Computed values

PET-MAD-S 1.6+D3(BJ) (machine-learned potential) run on SiAsS (P-1) finished: bulk modulus B = 22 GPa
evGW@r2SCAN run on YSeCl (F-43m), lattice parameters set to LaSeCl values finished: computed band gap = 4.5 eV
DFT (PBEsol) run on ordered Si0.75Ge0.25O2 (P2) finished: maximum phonon frequency at Γ (simulation cell) = 872.3 1/cm, energy of mixing ΔE_mix (reference states: GeO2 and SiO2, both in space group Pbcn) = 12.77 meV per atom
MACE-MPA-0 (machine-learned potential) run on Zn3InAu2 (P-4m2) finished: ΔE_f = -0.2 eV atom⁻¹
AM05 run on W3Hf2 (R-3m), lattice parameters set to Ti2W3 values finished: density of states N(E) averaged over approximately E_F ± 0.2 eV = 0.820 states/eV per atom
DFT (PBEsol) run on PtTiSi (P63mc) finished: polycrystalline transverse sound velocity = 2.751 km/s, Θ_D (elastic) = 371.4 K
PET-OMAD-S (machine-learned potential) run on V2W5Nb (I4/mmm) finished: stiffness matrix element C44 = 81.97 GPa, Poisson's ratio (Voigt–Reuss–Hill average) = 0.345, longitudinal acoustic velocity (polycrystalline average) = 4.878 km/s, polycrystalline transverse sound velocity = 2.374 km/s, Θ_D (elastic) = 320.4 K
MACE-MPA-0 (machine-learned potential) run on In2PBi (P3m1) finished: minimum optical phonon frequency ω_min at the Γ point (imaginary modes negative) = 22.90 1/cm